Computed values

[HSE06] IrIn in C2/m, (010) surface, 4.4 Å film (remark: doubtful: it includes the strain energy of another functional's geometry): surface energy = 1.29 J/m^2
[r²SCAN] AsKRb2(11-20) surface in P6_3/mmc, 14.6 Å thick film: surface energy = 0.29 J/m^2
[PET-OMat-S (machine-learned potential)] CaPtZn2(11-20) surface in R3m, 8.7 Å thick film: surface energy = 0.79 J/m^2
[r²SCAN] BaHfN4W(100) surface in P2_1/m, 10.8 Å thick film: surface energy = 1.06 J/m^2
[SCAN+rVV10] Pd7InSb2As2 in C2/m, (001) surface, 15.1 Å film (remark: doubtful: it includes the strain energy of another functional's geometry): surface energy = 1.41 J/m^2
[HSE06] Al2FeLiO6(010) surface in C2/m, 16.8 Å thick film (remark: not the ground state): surface energy = 1.42 J/m^2
[PET-OMat-S (machine-learned potential)] Ag2AlInSc4(10-10) surface in R-3m, 4.2 Å thick film: surface energy = 1.21 J/m^2
[r²SCAN] Fr2Se3(110) surface in Cmc2_1, 19.5 Å thick film: surface energy = 0.14 J/m^2
[SevenNet-0 (machine-learned potential)] Pd3Ag in Pm-3m, (111) surface, 9.0 Å film: surface energy = 1.22 J/m^2
[LDA] Au5GaSr(100) surface in I-4m2, 10.7 Å thick film (remark: doubtful: it includes the strain energy of another functional's geometry): surface energy = 1.11 J/m^2
[PBEsol] Ta4CoAl in P4/mcc, (101) surface, 7.8 Å film: surface energy = 2.84 J/m^2
[HISS] GaIn4PSb4(010) surface in Cm, 8.9 Å thick film (remark: doubtful: it includes the strain energy of another functional's geometry): surface energy = 0.51 J/m^2
[LDA] Ir3Zn7(100) surface in C2/m, 20.0 Å thick film (remark: doubtful: it includes the strain energy of another functional's geometry): surface energy = 2.73 J/m^2
[optPBE-vdW] TiMnFePt in F-43m, (110) surface, 6.4 Å film (remark: doubtful: it includes the strain energy of another functional's geometry): surface energy = 2.04 J/m^2
[PET-OMat-S (machine-learned potential)] CaCo2Sn2 in I4/mmm, (100) surface, 6.3 Å film: surface energy = 1.04 J/m^2
[HSEsol] In7Mg2(0001) surface in P-31m, 14.4 Å thick film (remark: doubtful: it includes the strain energy of another functional's geometry): surface energy = 0.57 J/m^2
[PET-OMat-S (machine-learned potential)] Hf2TaNi in P4/mmm, (110) surface, 13.2 Å film: surface energy = 1.69 J/m^2
[vdW-DF2] IrPd2Te6(10-10) surface in P-31m, 18.5 Å thick film (remark: doubtful: it includes the strain energy of another functional's geometry): surface energy = 0.59 J/m^2
[rigid-ion Morse (force field)] BaO3Sn(11-20) surface in R-3, 11.4 Å thick film: surface energy = 1.14 J/m^2
[PBEsol] C4MoTi3(010) surface in C2/m, 7.6 Å thick film: surface energy = 3.59 J/m^2
[HSE06] AsMo2S2(010) surface in P2_1/m, 4.7 Å thick film (remark: doubtful: it includes the strain energy of another functional's geometry): surface energy = 1.10 J/m^2
[vdW-DF3-opt1] FPRuSr(100) surface in P4/nmm, 4.0 Å thick film (remark: doubtful: it includes the strain energy of another functional's geometry): surface energy = 1.35 J/m^2
[PET-OMat-S (machine-learned potential)] HfNiAl in P-62m, (10-10) surface, 11.8 Å film: surface energy = 2.08 J/m^2
[PBEsol] CuIr8(100) surface in I4/mmm, 4.0 Å thick film: surface energy = 3.24 J/m^2